Calculations on the (110) surface of tetragonal CdAs₂ (cadmium arsenide) [I4₁22, tetragonal] with band alignment (HSE06, as a correction to r2SCAN+rVV10) (remark: about 0.5 eV more on a face of like energy) yield a minimum HSE06 band-edge margin of the lowest-energy surface for straddling the water redox potentials at neutral pH of -0.74 eV.

With band alignment (HSE06, as a correction to r2SCAN+rVV10), we obtain for a (111)-oriented cubic NaCs₂AsBr₆ surface [Fm3̄m, cubic] (remark: about 0.4 eV more on a face of like energy) a minimum HSE06 band-edge margin of the lowest-energy surface for straddling the water redox potentials at neutral pH of 0.38 eV.